Calculated properties

## CsK3RbF5 [Cm, no. 8]
PBEsol results
formation energy from the elements: -2.68 eV/atom

## Ag2SnSb [R3m]
r2SCAN results
V/N: 24.2 A^3/atom

## La2Pd2GaAs [P-6m2]
vdW-DF-cx results
DOS within ~0.2 eV of EF: 0.785 states/eV per atom

## CsRbAuF6 [Cm, no. 8], under biaxial strain of +1% in the (010) plane
PBEsol results
E_strained − E_unstrained: 0.402 meV atom⁻¹
mean in-plane stress σ∥ (positive = tensile): 0.322 GPa